Computed values

BEEF-vdW on rescaled rev-vdW-DF2 geometries run on Pd_Si defect 1.6 Å beneath the Ni/Si-terminated (010) surface of NiSi, lattice constants ordered b < a < c (remark: the same calculation in rev-vdW-DF2 missed its lab check on pure metals; a host atom moved far off its site) finished: substitution energy (Pd taken from solid Pd, Si returned to solid Si) = 0.57 eV, segregation energy (from the like site 5.0 Å deep, negative if this site is favored) = -0.81 eV
rev-vdW-DF2 run on α-cristobalite SiO2(101) with 4.9 single silanols per nm², band of the O-H stretch of weakly hydrogen-bonded OH bonded to Si (the lower in wavenumber of 2 such; one mode per cell) at the reacting site before the step O-SiMe3* + ZrCl4 → O-ZrCl3* + SiMe3Cl (earlier: SiMe3(NMe2) binds at O-H and loses NMe2 as HNMe2), 1.6 nm² cell (remark: such values missed their lab check in r2SCAN+rVV10) finished: harmonic wavenumber = 3542 cm-1
r2SCAN with half a core hole run on amorphous phase of In-Ga-Zn-O with 4:2:3 cation stoichiometry, O atom (of a hydroxyl; neighbours Zn at 1.97 Å (which has 4 O), In at 2.11 Å (5 O); H at 0.967 Å; 0.97 Å from the defect) at interstitial H (charge +1; as a hydroxyl; nearest metals Zn at 2.5 Å, In at 2.6 Å, Ga at 2.6 Å, In at 3.3 Å and Ga at 3.4 Å) (remark: such values missed their lab check; a learned potential made the glass; includes a lasting rearrangement of the glass) finished: shift of the onset of the O K-edge absorption (relative to the same atom without the defect) = 1.46 eV, shift of the centroid of the O K-edge absorption (relative to the same atom without the defect) = 1.15 eV
r2SCAN+rVV10 run on non-crystalline GeSe2, reaction Ge-Se + H2 → Ge-H + H-Se of one molecule with one Ge-Se bond, at the saddle point for breaking one 2.53 Å bond between the attacked Ge (bonded to 3 Se) and the leaving Se (bonded to 2 Ge, bond angle 89°), selected for its low transition state (remark: a learned potential made the glass) finished: Bader charge of the attacked Ge = 0.75 e, Bader charge of the leaving Se = -0.55 e, Bader charge of the molecule's attacking H = -0.16 e, Bader charge of the transferred H = 0.11 e
r2SCAN meta-GGA run on dangling bond on a Ga atom bonded to three N, with H added, near the interface of Si3N4 on the polar orientations of GaN, distance from interface 1 0.6 Å, within GaN, (0001) Ga-face in contact with Si3N4 (remark: one site in one model; a lower structure may be missing; not checked against measurements) finished: binding energy (positive if bound) relative to interstitial H 4.9 Å into the GaN (Fermi level at mid-gap of GaN) = 0.80 eV
r2SCAN meta-GGA run on oxygen vacancy with 2 incorporated fluorine atoms near the interface of amorphous La2O3 on amorphous SiO2, 1.8 Å deep in a-La2O3, measured from interface 1 (remark: one site in one model; a lower electronic state wasn't relaxed; includes a wider rearrangement of the stack; not checked against measurements) finished: binding energy (positive if bound) relative to 2 separate atoms of interstitial F 5.2 Å into the amorphous La2O3 (Fermi level at the CBM of amorphous La2O3) = -0.07 eV
RPBE on rescaled r2SCAN geometries run on OsSi [Pm-3m] finished: bulk density of states at the Fermi level = 0.145 states/(eV atom)
r2SCAN meta-GGA run on Ge3N4 [P6_3/m, hexagonal], isostructural with β-Si3N4, shear plane (01-10), shear direction [0001], remaining stresses relaxed finished: volume change (at 1.4% shear strain) = 0.0 %, volume change (at 3.5% shear strain) = 0.0 %, volume change (at 7% shear strain) = -0.1 %, volume change (at 10.5% shear strain) = -0.3 %, volume change (at 14% shear strain) = -0.7 %, volume change (at 17.5% shear strain) = -1.1 %
rev-vdW-DF2 run on CHCHCHCHCCH/Ir(100) adsorption system finished: net Bader charge on the adsorbate = -0.57 e, work function change on adsorption (one adsorbate per 1.19 nm²) = -0.92 eV, highest harmonic wavenumber of the adsorbate = 3041 cm-1
r2SCAN+rVV10 on r2SCAN geometries run on initially bare TiN(100) slab with O in place of N at 1.4 per nm², recoil ejection of Ti from the surface, kick along the outward normal to Ti, 4 Ti-N and 1 Ti-O bonds to the surface, 0.20 Å below the highest atom, 0.71 nm² cell at 0 K (remark: not checked against measurements; the free atom's calculated spin isn't the real one's) finished: frozen-atom removal energy (to take neutral Ti far away with every atom frozen) = 9.10 eV
binary-encounter-Bethe (BEB) theory on G0W0 levels//ωB97X-D3(BJ) run on gaseous La(SH)3, name: tris(sulfanyl)lanthanum (remark: not checked against measurements) finished: total electron-impact ionization cross section at 70 eV = 19.2 Å², total electron-impact ionization cross section at 100 eV = 17.7 Å², total electron-impact ionization cross section at 200 eV = 13.1 Å², total electron-impact ionization cross section at 500 eV = 7.27 Å², total electron-impact ionization cross section at 1000 eV = 4.31 Å²
GGA-PBEsol run on 3-atom Re cluster on the Rh(111) surface, minimum-energy piled-up or vertical arrangement finished: shortest Re-Re distance within the cluster = 2.29 Å, shortest distance to a surface Rh atom = 2.38 Å, net Bader charge on the cluster = 0.70 e, net Hirshfeld spin moment on the cluster = 0.2 μB, adhesion energy against the free cluster frozen in this shape (positive if bound) = 9.99 eV
ωB97M-V//ωB97X-D3(BJ) run on gas-phase oxidative addition of HBr to Pt(CH3)2(CO)2 to form PtH(CH3)2Br(CO)2 (remark: this method missed its lab check on activation energies) finished: activation enthalpy at 298 K (from separated reactants, singlet path) = 107.4 kJ/mol
r2SCAN+rVV10 run on non-crystalline Zr2Al2O7, reaction Zr-O + NH3 → Zr-NH2 + H-O of one molecule with one Zr-O bond, single representative site, r(Zr–O) = 2.17 Å, 8 O on the attacked Zr, 1 Al + 2 Zr on the leaving O, angles to the bond 97°/112° (remark: barely checked against measurements; a learned potential made the glass; other bonds change too; probably about 0.2 eV too low, to judge by coupled cluster on molecules; the search is unsure in glasses with a metal; the attacked bond doesn't fully break) finished: transition-state energy (relative to the free gas and the empty glass) = 3.68 eV
rev-vdW-DF2 run on Sb on Se's site in free-standing monolayer 1T-SnSe2 (remark: the same atoms are lower as another defect; such values missed their lab check) finished: transition level above valence band (+2/+1) = -0.68 eV, transition level below conduction band (+2/+1) = 1.40 eV, transition level relative to the vacuum level (+2/+1) = -6.86 eV
CCSD(T)//ωB97X-D3(BJ) run on gaseous WCl3Br2, name: dibromotrichlorotungsten (remark: not checked against measurements) finished: vertical ionization energy = 8.48 eV, adiabatic ionization energy = 8.44 eV, vertical electron affinity = 3.16 eV, adiabatic electron affinity = 3.56 eV, anion vertical detachment energy = 3.66 eV
r2SCAN meta-GGA run on ordered Ga0.75Al0.25P [P-43m, cubic], carbon-on-gallium substitution (CGa), ordered alloy finished: distance from the C atom to its nearest neighbour, P (charge +1) = 1.97 Å, displacement of the C atom from the lattice site (charge +1) = 0.02 Å, distance from the C atom to its nearest neighbour, P (charge 0) = 1.88 Å, displacement of the C atom from the lattice site (charge 0) = 0.41 Å, distance from the C atom to its nearest neighbour, P (charge -1) = 1.82 Å, displacement of the C atom from the lattice site (charge -1) = 0.79 Å
r2SCAN with a full core hole run on amorphous oxide of In and Ga in the atomic ratio 1:5, O atom (neighbours Ga at 1.88 Å (which has 5 O), Ga at 1.92 Å (5 O), Ga at 1.92 Å (5 O)), quenched, defect-free, sample ID 7, 1 eV broadening applied, energy calibrant: measured ZnO peak (remark: such values missed their lab check; a learned potential made the glass) finished: onset of the O K-edge absorption (where the cross-section reaches 0.25 Mb) = 533.14 eV, centroid of the O K-edge absorption (over 528 to 548 eV) = 539.05 eV, peak energy of the O K-edge absorption (1st of 3 peaks) = 535.2 eV, peak energy of the O K-edge absorption (2nd of 3 peaks) = 537.6 eV, peak energy of the O K-edge absorption (3rd of 3 peaks) = 544.0 eV
r2SCAN meta-GGA run on amorphous oxide of Ga and Zn in the atomic ratio 1:1, O atom (bonded to 1 Ga and 2 Zn; 2.72 Å from the defect) at interstitial H (charge -1; as H on metal; nearest metals Zn at 1.7 Å, Zn at 1.7 Å, Ga at 3.1 Å, Ga at 3.2 Å and Ga at 3.4 Å) (remark: not checked against measurements; a learned potential made the glass; usually not the lowest form at this charge; without the cell's charged background, about 0.2 eV higher per unit of positive charge; with the core hole its sign may differ) finished: initial-state O 1s binding-energy shift (relative to its element's mean in the defect-free film) = -0.58 eV, initial-state O 1s binding-energy shift (relative to the same atom without the defect) = -0.40 eV
binary-encounter-Bethe (BEB) theory on G0W0 levels//ωB97X-D3(BJ) run on gaseous SeHF, name: fluorohydridoselenium (remark: not checked against measurements) finished: total electron-impact ionization cross section at 10 eV = 0.0212 Å², total electron-impact ionization cross section at 12 eV = 0.334 Å², total electron-impact ionization cross section at 15 eV = 0.861 Å², total electron-impact ionization cross section at 20 eV = 1.97 Å², total electron-impact ionization cross section at 30 eV = 3.64 Å², total electron-impact ionization cross section at 50 eV = 5.06 Å²
RPBE run on CuI (copper iodide) [F-43m, cubic], stretched along [111], otherwise unconstrained (remark: the same calculation in r2SCAN missed its lab check; the functionals may not fail in the same way) finished: ideal tensile strength (first peak of the true stress) = 3.27 GPa
HSE06 hybrid DFT run on β-Ga2O3 [C2/m, monoclinic], nitrogen-on-oxygen substitution paired with a zinc-on-gallium substitution (NO–ZnGa), charge +3, spin 1/2, on the Ga site with 4 O at a mean 1.84 Å and the O site with 3 Ga at a mean 1.91 Å, about Cs symmetry, nucleus: O with 1 Zn at 1.92 Å and 3 Ga at 1.94 to 2.00 Å, 2.6 Å from the atom with the most spin finished: principal ¹⁷O hyperfine value (smallest in size) = 1.98 MHz, principal ¹⁷O hyperfine value (middle in size) = 2.38 MHz, principal ¹⁷O hyperfine value (largest in size) = -10.3 MHz, core-polarization part of the isotropic ¹⁷O hyperfine coupling = 3.30 MHz
RPBE at r2SCAN's lattice run on alpha-Al2O3 [R-3c, rhombohedral], nitrogen-on-oxygen substitution paired with an yttrium-on-aluminum substitution (NO–YAl), defect charge +1, C1 point symmetry finished: bond length N-O (at the defect) = 1.580 Å
r2SCAN+rVV10 run on hydroxylated anatase TiO2(001) with 4.7 terminal OH/nm², reaction O-H* + Ta(NMe2)5 → O-Ta(NMe2)4* + HNMe2 (first ligand exchange), surface cell area 1.28 nm² finished: zero-point correction to the reaction energy (from the separated reactants to the separated products) = 0.01 eV
DD-PBE0 on HSE06 geometries run on wurtzite AlN, scandium-on-aluminum substitution paired with a nitrogen self-interstitial (Sc_Al–N_i), charge 0, spin 1/2, about Cs symmetry, nucleus: Al with 4 N at 1.81 to 1.87 Å, 1.81 Å from the atom with the most spin, mean of 2 alike finished: quadrupole coupling eQVzz/h of ²⁷Al = 5.11 MHz, net spin on the atom (in its Voronoi cell) = 0.024 electrons
r2SCAN+rVV10 run on wurtzite-structure GaN containing 25 at.% beryllium and 25 at.% germanium relative to total cations, zero stress, one Ga24Be12Ge12N48 special quasirandom structure (SQS) (remark: not checked against measurements) finished: static permittivity perpendicular to c (at fixed strain) = 10.04, static permittivity along c (at fixed strain) = 11.00
HSE06 (partly with r2SCAN force constants) + T-matrix and Boltzmann transport run on m-O2Zr, vacant Zr lattice site, defects of charge -4, no scattering by free electrons or holes, mean over crystal directions (remark: the same calculation in r2SCAN missed its lab check on dopants that give free carriers; the defect's scattering is probably a little low; the change in the bonds probably reaches beyond the atoms calculated; the host's anharmonic force constants fit less well than usual; a lower structure may have been missed; this charge state may not be the stable one) finished: threshold defect concentration (lowering the lattice thermal conductivity at 300 K by 10%) = 1.9e+19 cm⁻³, threshold defect concentration (lowering the lattice thermal conductivity at 300 K by 50%) = 2.9e+20 cm⁻³
binary-encounter-Bethe (BEB) theory on Hartree-Fock orbitals with an ωB97M-V threshold run on gaseous Si5H12, name: neopentasilane (remark: this method missed its lab check) finished: peak total electron-impact ionization cross section = 21.4 Å²
r2SCAN meta-GGA run on amorphous oxide of Ga and Zn in the atomic ratio 5:1, Ga atom (bonded to 5 O; to 4 O without the defect; 3.65 Å from the defect) at interstitial H (charge -1; as H on metal; nearest metals Ga at 1.5 Å, Zn at 2.0 Å, Ga at 3.0 Å, Ga at 3.3 Å and Ga at 3.3 Å) (remark: not checked against measurements; a learned potential made the glass; usually not the lowest form at this charge; includes a lasting rearrangement of the glass; without the cell's charged background, about 0.2 eV higher per unit of positive charge; with the core hole its sign may differ) finished: initial-state Ga 1s binding-energy shift (relative to its element's mean in the defect-free film) = -0.03 eV, initial-state Ga 1s binding-energy shift (relative to the same atom without the defect) = 0.10 eV
r2SCAN-D4//ωB97X-D3(BJ) run on gas-phase ligand exchange between InH2(CH3) and AlH3 to form InH3 and AlH2(CH3) (remark: not checked against measurements) finished: reaction enthalpy at 298 K = -27.2 kJ/mol
HSE06 hybrid DFT run on a regular Si-Si bond with added H near the interface of SiO2 on Si0.5Ge0.5(001) strained to Si, 1.6 Å into the Si0.5Ge0.5 from interface 1 (remark: one site in one model; not checked against measurements) finished: binding energy (positive if bound) relative to interstitial H 8.4 Å into the Si0.5Ge0.5 (Fermi level at the VBM of Si0.5Ge0.5) = 0.41 eV
optB88-vdW//rev-vdW-DF2 run on Al(CH3CH(CH2)CH3)3Cl* → Al(CH3CH(CH2)CH3)2Cl* + CH3CH(CH2)CH3* step on Al-terminated ZrAl3(110) in the D0₂₃ (tI16) structure (remark: this method puts whole depositions too far uphill) finished: reaction energy (each species adsorbed separately) = -0.39 eV